Calculated properties

We ran PBEsol on tetragonal AlCdInS4 (I-4, #82) and found that its ⟨ε∞⟩ is 5.946 and its orientationally averaged refractive index in the long-wavelength limit is 2.438.
We ran PBEsol on tetragonal ordered ZnSe0.125Te0.875 (P-4m2, #115) (remark: doubtful: two programs disagree under PBEsol) and found that its ⟨ε∞⟩ is 8.937 and its orientationally averaged refractive index in the long-wavelength limit is 2.989.
When K3BiF6 (R3) is calculated with PBEsol, the ⟨ε∞⟩ is 2.189, the orientationally averaged refractive index in the long-wavelength limit is 1.480 and the double refraction (ne − no) is -0.016.
When trigonal AgCsF6Pb (P312, #149) is calculated with PBEsol (remark: doubtful), the ⟨ε∞⟩ is 2.384 and the orientationally averaged refractive index in the long-wavelength limit is 1.544.
When monoclinic Ba2La2O2S2Se (C2/m, #12) is calculated with r2SCAN, the ⟨ε∞⟩ is 4.688 and the orientationally averaged refractive index in the long-wavelength limit is 2.165.
When zinc blende AlP ([110]–[001] shear strain: +1.5%) is calculated with LDA, the ⟨ε∞⟩ is 8.419 and the orientationally averaged refractive index in the long-wavelength limit is 2.902. Measurements on unstrained AlP (F-43m) find a refractive index of 2.97 (at the band-gap photon energy). Measurements on unstrained AlP (sphalerite, F-43m) find an electronic permittivity of 7.5 (derived from refractive index measurements).
We ran r2SCAN on triclinic ordered CaAl3.5Ga0.5O7 (P1, #1) and found that its ⟨ε∞⟩ is 2.732 and its orientationally averaged refractive index in the long-wavelength limit is 1.653.
We ran r2SCAN+D3(BJ)-ATM on YAgSSe (Cmm2) (+0.75% uniaxial strain along [010]) (remark: doubtful) and found that its ⟨ε∞⟩ is 7.532 and its orientationally averaged refractive index in the long-wavelength limit is 2.744.
We ran r2SCAN+D3(BJ) on orthorhombic ordered Sn0.25Ge0.75O2 (Immm, #71) and found that its ⟨ε∞⟩ is 4.098 and its orientationally averaged refractive index in the long-wavelength limit is 2.024.
When tetragonal MgRbSb (P4/nmm, #129) (at p = 1.5 GPa) is calculated with LDA (remark: doubtful), the ⟨ε∞⟩ is 7.771 and the orientationally averaged refractive index in the long-wavelength limit is 2.788.
When Al3GaS2Se4 (Cm) is calculated with r2SCAN+D4, the ⟨ε∞⟩ is 4.514 and the orientationally averaged refractive index in the long-wavelength limit is 2.125.
We ran HLE16 on monoclinic ordered In0.5Ga0.5Se0.5S0.5 (Pm, #6) (remark: doubtful) and found that its ⟨ε∞⟩ is 5.734 and its orientationally averaged refractive index in the long-wavelength limit is 2.395.